When BaZnOSe (P6₃mc) is calculated with r2SCAN, the calculated VBM–CBM gap is 2.52 eV.